the study of a defect (r2SCAN+rVV10, against HSE06's band edges) predicts that interstitial H (Hᵢ) in HgCd₂Te₃ (Cc) has a mid-gap defect formation energy in the most favourable chemical-potential limit of 1.48 eV.
the study of a defect (r2SCAN, against HSE06's band edges) gives a Mg atom occupying a Ga lattice site (Mg_Ga) in CuCdGaS₃ (Cm) a mid-gap defect formation energy in the most favourable chemical-potential limit of 0.14 eV and a ΔH_f of the defect at E_F = E_VBM + E_g/2 on its energetically preferred site, in its most favorable growth limit of 0.14 eV.
the study of a defect (r2SCAN+rVV10, against HSE06's band edges) predicts that interstitial Ni in HgGaSbTe (R3m) has a mid-gap defect formation energy in the most favourable chemical-potential limit of 1.79 eV and a midgap interstitial formation energy E_form relative to the elemental phase of 1.17 eV.
the study of a defect (r2SCAN, against HSE06's band edges) gives interstitial Zn (Znᵢ) in Y₃Si₆N₁₁ (P4bm) a mid-gap defect formation energy in the most favourable chemical-potential limit of 1.81 eV and a midgap interstitial formation energy E_form relative to the elemental phase of 1.81 eV.
the study of a defect (r2SCAN+rVV10, against HSE06's band edges) gives Zr on Ta's site in Ba3TaAs3O (Pnma) a mid-gap defect formation energy in the most favourable chemical-potential limit of 0.27 eV and a ΔH_f of the defect at E_F = E_VBM + E_g/2 on its energetically preferred site, in its most favorable growth limit of 0.27 eV.
the study of a defect (r2SCAN, against HSE06's band edges) predicts that interstitial F (Fᵢ) in LaBiO₃ (R3c) has a mid-gap defect formation energy in the most favourable chemical-potential limit of 0.51 eV and a midgap interstitial formation energy E_form relative to the elemental phase of -3.32 eV.
the study of a defect (r2SCAN, against HSE06's band edges) gives interstitial P in zinc-blende AlP (F-43m) a mid-gap defect formation energy in the most favourable chemical-potential limit of 3.39 eV and a midgap interstitial formation energy E_form relative to the elemental phase of 3.39 eV.
the study of a defect (r2SCAN, against HSE06's band edges, with one trapped carrier's self-interaction removed) gives an In atom occupying a Si lattice site (In_Si) in ordered ZnSn₀.₅Si₀.₅N₂ (Pmn2₁) a mid-gap defect formation energy in the most favourable chemical-potential limit of 1.88 eV.